At the HSE06 level, neutral Va_Zn (next to 2 La, 1 Rh and 9 Zn) in LaRhZn11 (P-1) (supercell size: 26 atoms, reference: pure elements) (remark: doubtful: it includes the strain energy of another functional's geometry) shows an E_f of 1.02 eV. According to rev-vdW-DF2, a sheet of Sn5S2Se8 (C2/m) (1 layer) has an EA of 5.47 eV. According to rVV10, neutral Sc_Ga in ScGaAlN3 (P63mc) (36 atoms per supercell) has a calculated widest gap in the density of states around EF of 2.998 eV and a calculated electronic gap between occupied and empty levels of 2.998 eV. According to r2SCAN, Co substituting for Mn (site 2 of 2) in alpha-MnMoO4 (C2/m) (1 in 4) (remark: not the ground state) has a lattice constant a of 10.36 Å, a b-axis length of 9.451 Å, a length of lattice vector c of 7.114 Å, a mean dopant-site bond length (CN = 6) of 2.097 Å and a relative variation of the volume per atom of -1.707 %. According to r²SCAN+D3(BJ)-ATM, As_O (4-fold site) in Bi3InO6 (R-3) (site fraction 1/24) has a M_tot per cell of 1 μ_B and a largest local spin magnetic moment μ_spin of 0.370 μ_B. At the HSE06 level, neutral Ga_Mg in MgScIr4Ga2 (P4/mmm) (32 atoms per supercell) shows a density of states within about 0.4 eV of the Fermi energy of 0.123 states/eV per atom. At the HISS level, the (110) surface of Mn2IrSi (F-43m) (6.1 Å film) (remark: doubtful) shows an E_vac − EF of 4.72 eV. According to r²SCAN+D3(BJ), Bi2SSeCl2 (Cm) has a mean atomic volume of 28.8 Å³/atom. At the r2SCAN level, the (10-11) Ti2Pd2Sn surface (R-3m) (film 7.4 angstroms in thickness) shows a net magnetization of 0.34 μ_B/atom. At the r²SCAN+SOC level, Cu substituting for Zn in ZnAl (P4/mmm) (1 in 16) (remark: doubtful: it includes the strain energy of another functional's geometry) shows a substitution energy E_sub of -0.34 eV. According to r2SCAN, a neutral Ba vacancy (site 2 of 2) in Ba6PtS5 (C2/m) (36-atom cell, from the pure elements) has an E_f of 7.76 eV. According to optB86b-vdW, the (0001) Pd3Zn2Al2 surface (R-3m) (film 20.4 angstroms in thickness) has a density of states within about 0.2 eV of the Fermi energy of 0.318 states/eV per atom.